InZrCu₄ (space group F-43m) by MACE-MPA-0 (machine-learned potential) (remark: without LO-TO splitting) -> highest phonon wavenumber at q = 0 (without LO–TO splitting) 271 1/cm
In₂Ga₄PAs₅ (space group Pmm2), -1.2% axial strain in the [001] direction by SevenNet-l3i5+D3(BJ) (machine-learned potential) (remark: without LO-TO splitting) -> highest phonon wavenumber at q = 0 (without LO–TO splitting) 348 1/cm
LiTaOsGe (space group F-43m) by r²SCAN -> direction-averaged hole mass mh (harmonic mean) 0.473 mₑ
BaSrHf₂O₆ (space group R3), pressurized to 5 GPa by SCAN+rVV10 -> calculated smallest valence-to-conduction band gap at the same k-point 5.173 eV
Zr₂VZn (space group P4/mmm) by rVV10 -> cell volume per atom 18.7 Å³ per atom
Au₄SnGe₃As₄ (space group P1) by r²SCAN+D3(BJ)-ATM -> cell volume per atom 22.2 Å³ per atom
YSc2GaN4 (space group Pmmm) by r²SCAN -> calculated smallest valence-to-conduction band gap at the same k-point 0.955 eV
SbGa3N2As2 (space group P3m1) by PBEsol+D3(BJ) -> density of electronic states g(E) within roughly 0.2 eV on either side of the Fermi level 0.213 states/eV per atom
Pt₅Ag₃ (space group Cmmm) by GGA-PBEsol -> cell volume per atom 15.5 Å³ per atom
SrMgZn₂ (space group R3m) by GGA-PBEsol -> cell volume per atom 24.7 Å³ per atom
In₃Se₂ (space group C2/m) by r²SCAN+SOC -> density of electronic states g(E) within roughly 0.4 eV on either side of the Fermi level 0.249 states/eV per atom
Ba₂SrF₆ (space group Immm) by GGA-PBEsol -> cell volume per atom 18.1 Å³ per atom
Si2STe2Se (space group Cm) by LDA -> direction-averaged hole mass mh (harmonic mean) 1.091 mₑ, maximum phonon frequency at Γ (simulation cell) 528.7 1/cm, mixing energy relative to Si₂SSe₃ and Si₂STe₃ in the Cm structure 7.970 meV/atom
Mg2HfZr3In6 (space group I4mm), at 1.5 GPa by TM -> cell volume per atom 21.1 Å³ per atom
Mg₂VO₃ (space group Immm) by MGGAC -> total magnetic moment per atom 0.00 μB/atom
V₅Cu (space group Cmmm) by GGA-PBEsol (remark: without LO-TO splitting) -> highest phonon wavenumber at q = 0 (without LO–TO splitting) 295 1/cm
Ga₅N₂As₃ (space group Imm2) by r²SCAN -> lowest optical phonon frequency at Γ (imaginary shown as negative) 72.87 1/cm
Ni₅Pd (space group R32) by PBEsol+SOC -> total magnetic moment per atom 0.59 μB/atom
NiCuTe (space group F-43m), pressurized to 15 GPa by LDA -> lowest optical phonon frequency at Γ (imaginary shown as negative) 167.8 1/cm
GdGa₃O₆ (space group R3), -1.2% axial strain in the [0001] direction by PET-OMat-S (machine-learned potential) -> strain energy 0.887 meV/atom, stress along the uniaxial loading direction (positive for tension) -2.081 GPa
ScSi₂ (space group Cmcm) by r²SCAN -> lowest optical phonon frequency at Γ (imaginary shown as negative) 158.8 1/cm
K2LiAs (space group R3m) by GGA-PBEsol -> formation energy per atom -0.40 eV per atom
wurtzite MgTe by PET-MAD-S 1.6+D3(BJ) (machine-learned potential) -> directionally averaged lattice thermal conductivity κL at 300 K 12.71 W m⁻¹ K⁻¹, in-plane (⊥ c) lattice thermal conductivity at 300 K 11.88 W m⁻¹ K⁻¹, phonon thermal conductivity along the c-axis at 300 K 14.38 W m⁻¹ K⁻¹, mean κ_lat of the monoisotopic crystal at T = 300 K 13.21 W m⁻¹ K⁻¹
RbLaIn2Cl6 (space group R3), +0.8% biaxial strain in the (10-10) plane by HSE06 -> calculated smallest valence-to-conduction band gap at the same k-point 4.581 eV